Within HSE06, RuAsS in P21 (on the lattice of RuAsSe) (remark: doubtful) is found to have an average electron effective mass of 2.46 m0.
Within rVV10, triclinic C₉H₅N in P1̄ (at a pressure of 4 GPa) (remark: doubtful) is found to have an average electron effective mass of 2.92 m0.
tellurite (TeO₂) (-1.5% (001) biaxial strain) was studied in AK13, where its average electron effective mass equals 0.66 m0.
Within r²SCAN+rVV10, monoclinic BaAl₂ZrO₆ in P2₁/c (at a pressure of 10 GPa) is found to have an average electron effective mass of 0.87 m0.
Within rev-vdW-DF2, rhombohedral PAt₃ in R3̄ (+0.75% (0001) biaxial strain) (remark: doubtful) is found to have an average electron effective mass of 0.25 m0.
Within WC, In3Al2P3Sb2 in Imm2 is found to have an average electron effective mass of 0.06 m0.
Within HSE06, r-BN (at a pressure of 6 GPa) is found to have an average electron effective mass of 0.43 m0.
cubic Kr in Fm3̄m (at a pressure of 4 GPa) was studied in HSE06+D3, where its average electron effective mass equals 0.38 m0. Experiment gives Kr (solid, Fm-3m) at ambient pressure an electron mass of 0.5 m_e (from Wannier series of methyl iodide impurity, impurity absorption spectra).
Within PBEsol, Ag4AlGa3Te8 in P1 is found to have an average electron effective mass of 0.07 m0.
tetragonal BaYSe₂F in P4/mmm was studied in LDA, where its average electron effective mass equals 0.29 m0.
trigonal Cd₅HgS₄Se₂ in P3m1 was studied in PBEsol (remark: doubtful: the gap is so narrow that the bands may be inverted), where its average electron effective mass equals 0.05 m0.
Within PBEsol, monoclinic ZnSiPSb in Cc is found to have an average electron effective mass of 0.37 m0.
Within HSE06, anticotunnite Li₂O (+3% (100) biaxial strain) is found to have an average electron effective mass of 0.74 m0.
rhombohedral BaSrTl₂I₆ in R3 (+4.5% [0001] uniaxial strain, lateral dimensions fixed) was studied in PBEsol+D3 (remark: doubtful: it relaxed to a cell whose proportions differ from the given one's by over 8%), where its average electron effective mass equals 0.85 m0.
vacancy-ordered double perovskite Rb₂PtCl₆ in Fm3̄m (+1% (001) biaxial strain) was studied in HSE06 (remark: doubtful: the result may have an error that comes from the set-up or the analysis), where its average electron effective mass equals 0.72 m0.
Within mTASK, cubic Mg₆GeO₈ in Fm3̄m (-1.6% (001) biaxial strain) is found to have an average electron effective mass of 0.43 m0.
cotunnite (PbCl₂) in Pnma was studied in mTASK, where its average electron effective mass equals 0.89 m0.
tetragonal Ca₃PbSe₄ in I4/mmm was studied in PBEsol, where its average electron effective mass equals 0.15 m0.
monoclinic Au₄In₄TeSe₇ in Pm was studied in r2SCAN, where its average electron effective mass equals 0.39 m0.
CO₂-III in Cmce (at a pressure of 4 GPa) was studied in r²SCAN+D3(BJ), where its average electron effective mass equals 1.24 m0.
Within TASK, orthorhombic Sc₂Al₂B₃N₇ in Imm2 is found to have an average electron effective mass of 0.53 m0.
Within PBEsol, orthorhombic YScGaN₃ in Imm2 is found to have an average electron effective mass of 0.34 m0.
tetragonal K₄TaNb₃N₈ in P4̄ was studied in TASK, where its average electron effective mass equals 1.07 m0.
tetragonal ScAsS₄ in I4̄ was studied in HISS+SOC, where its average electron effective mass equals 0.75 m0.